{"compound": "CaSiTeO6", "space_group": "#149", "system": "temperature: 300", "method": "Boltzmann equation in PET-MAD, on a structure that the potential relaxed and DFT didn't", "ratio of coherences' conductivity κC to total lattice thermal conductivity at 300 K (Boltzmann equation, machine-learned force field) [%]": 1.18, "τ_4ph⁻¹/τ_tot⁻¹ for heat-carrying phonons at T = 300 K (machine-learned potential, Boltzmann equation) [%]": 3.0, "phonon mean free path at which the normalized cumulative κL reaches 0.5 (BTE with an MLFF, T = 300 K) [nm]": 45.5, "lattice thermal conductivity κa at 300 K (Boltzmann transport, ML potential) [W/m·K]": 17.43, "phononic thermal conductivity κph parallel to the crystallographic b axis at 300 K from the BTE with a machine learning potential (MLP) [W/m·K]": 17.43, "lattice thermal conductivity κL in the c direction at 300 K from the phonon BTE with a machine learning interatomic potential [W/m·K]": 6.66}
{"compound": "Ba3LaAlGeO8", "space_group": "#4", "method": "DFT (r2SCAN)", "lattice contribution to the thermal conductivity along a at 300 K (Boltzmann transport, r2SCAN functional) [W/m·K]": 1.13, "lattice contribution to the thermal conductivity along b at 300 K (Boltzmann transport, r2SCAN meta-GGA) [W/m·K]": 1.10, "lattice thermal conductivity κL in the c direction at 300 K from the phonon BTE with the r2SCAN functional [W/m·K]": 0.91, "phonon mean free path at 50% cumulative lattice thermal conductivity at 300 K (BTE, r2SCAN) [nm]": 9.7, "average lattice thermal conductivity κL at 300 K without isotope scattering (Boltzmann transport equation, r2SCAN) [W/m·K]": 1.05, "4ph scattering rate Γ_4ph normalised by the total rate for heat-carrying modes at 300 K (BTE with r2SCAN force constants) [%]": 20.7}
{"compound": "Al8Si15As9", "space_group": "P-4m2", "method": "DFT (r2SCAN)", "formation energy ΔEcp relative to the most competing phases [meV per atom]": 40, "DOS at EF [per eV per atom]": 0.12}
{"compound": "Ba4BiZr2SbO12", "space_group": "#146", "method": "hybrid DFT (HSE06)", "calculated minimum direct band gap [eV]": 4.24, "calculated SOC-corrected band gap [eV]": 3.69}
{"compound": "tetragonal tin monophosphide", "method": "DFT (PBEsol)", "compression modulus [GPa]": 68}
{"compound": "ScCo4In(331) slab", "space_group": "#216", "method": "DFT (r2SCAN)", "specific surface energy [J/m²]": 1.96}
{"compound": "Nb3V3O8", "space_group": "#31", "method": "r2SCAN+U", "shear modulus μ [GPa]": 116, "elastic modulus (E) [GPa]": 283}
{"compound": "AgCdBS3", "space_group": "#9", "method": "r2SCAN+rVV10", "mass density [g/cm3]": 4.66, "formation energy ΔEcp relative to the most competing phases [meV per atom]": 38, "cohesive energy (E_coh) [eV/atom]": 3.79}
{"compound": "Hg2Cd2GeS6(11-2) slab", "space_group": "#9", "method": "r2SCAN+rVV10", "remark": "perhaps lowered by a distortion", "specific surface energy [J/m²]": 0.50}
{"compound": "PbBiFeTiO6", "space_group": "#7", "method": "r2SCAN+U", "maximum local moment m_max [μ_B]": 3.93, "magnetisation μ0M [T]": 0.00, "FM stabilisation energy against the most favourable competing order [meV per magnetic atom]": -87.1}
{"compound": "TiWMoO8", "space_group": "#4", "method": "r2SCAN+rVV10", "magnetic moment per atom [μB/atom]": 0.00}
{"compound": "CuCdAuSiTe4", "space_group": "I-4", "system": "temperature: 300, bands: hse06, carriers: electrons, doping: 19", "method": "r2SCAN's bands fitted to HSE06's (with spin-orbit coupling)", "Eg of the adopted band structure in HSE06 with spin-orbit interaction [eV]": 1.03}
{"compound": "MgGaSbSe", "space_group": "#25", "method": "r2SCAN+rVV10", "compression modulus [GPa]": 52}
{"compound": "MgNi", "space_group": "#227", "method": "a learned potential, quasi-harmonic to first order, on a structure that the potential relaxed and DFT didn't", "coefficient of linear thermal expansion parallel to c at 300 K (machine learning force field) [×10⁻⁶ K⁻¹]": 14.3}
{"compound": "HfNb8Cd9", "space_group": "#38", "method": "DFT (r2SCAN)", "V/N [Å³ per atom]": 20.1}
{"compound": "Hf5Si3B(21-30) slab", "space_group": "#193", "method": "DFT (r2SCAN)", "workfunction [eV]": 4.40}
{"compound": "BiTh3Te2", "space_group": "#164", "method": "r2SCAN+rVV10", "V/N [Å³ per atom]": 29.0}
{"compound": "Y4CoSc3W4O24", "space_group": "#9", "method": "hybrid DFT (HSE06)", "calculated band gap [eV]": 3.88}
{"compound": "bismuth monotelluride", "space_group": "#225", "method": "r2SCAN+rVV10", "second-highest principal plasma energy divided by the highest": 1, "fraction of incident solar radiation absorbed by a flat surface [%]": 10, "light transmittance τv of a layer of thickness 10 nm under daylight illumination [%]": 33, "plasmonic quality factor −ε1/ε2 at 633 nm": 3.37, "reflectivity R(λ = 633 nm) [%]": 88, "polarization contrast in reflectance at 633 nm [points]": 0}
{"compound": "Sn3W2O9", "space_group": "#176", "method": "DFT (r2SCAN)", "E_f [eV/atom]": -1.91}
{"compound": "Na2NiO2", "space_group": "I4/mmm", "method": "r2SCAN+U", "mass density [g/cm3]": 3.27, "formation energy ΔEcp relative to the most competing phases [meV per atom]": 56}
{"compound": "Ga2SnSe3", "space_group": "P3m1", "method": "r2SCAN+rVV10", "compression modulus [GPa]": 26}
{"compound": "MgPdO3", "space_group": "#161", "method": "HSE06 with independent particles, at long wavelengths", "long-wavelength birefringence in the independent-particle approximation with HSE06 bands": 0.082, "static refractive index (HSE06, independent-particle approximation)": 2.73}
{"compound": "GeB5As4", "space_group": "I-4", "method": "DFT (r2SCAN)", "compression modulus [GPa]": 137}